crystal, system, method, remark, result
surface reaction Ir(CH2CCH2)(CO)3_ads → Ir(CO)3_ads + CH2CCH2_ads over Ir(211), -, RPBE//rev-vdW-DF2, this method puts whole depositions too far uphill, ΔE_rxn (species adsorbed separately) -1.39 eV
bare Mo(110) slab, "surface Mo atom (bonded to H and 10 Mo, and to C and Si of the adsorbate; 0.1 Å above the adsorbate-free surface's top heavy atom; one of 2 alike) beside the adsorbed product of the step SiMe3(NMe2) → SiMe3* + NMe2*, surface coverage 0.89 nm⁻²", RPBE ΔSCF on r2SCAN+rVV10 geometries, "its lab check passed, but had no case like this; the product may have lower forms", Fermi-referenced Mo 3d5/2 XPS binding energy calibrated to a single measured peak 227.80 eV; molybdenum 3d5/2 core-electron binding energy shift (ΔCEBE) from the same level in the substrate -0.10 eV
amorphous InGaZnO4, "O atom (bonded to 1 In, 1 Ga and 1 Zn; 2.82 Å from the defect) at an O vacancy (charge +2; the missing O was bonded to 2 Ga and 1 Zn; nearest metals Zn at 1.8 Å, Ga at 2.2 Å, Ga at 2.3 Å, Zn at 2.9 Å and Zn at 3.4 Å)", DFT (r2SCAN), "not checked against measurements; a learned potential made the glass; without the cell's charged background, about 0.2 eV higher per unit of positive charge; with the core hole its sign may differ", "O 1s binding energy shift without final-state effects, relative to the O average in the defect-free film 0.16 eV; initial-state O 1s core-level binding energy shift relative to the same atom in the defect-free structure 0.07 eV"
gas-phase reaction ZnCl(OSiMe3) → ZnCl + OSiMe3, -, a collision-limit estimate on PBE0-D3(BJ), not checked against measurements, upper-limit estimate of log10(k_∞ / s⁻¹) at T = 200 °C -26.3; upper-limit estimate of log10(k_∞ / s⁻¹) at T = 300 °C -18.5; upper-limit estimate of log10(k_∞ / s⁻¹) at T = 400 °C -13.0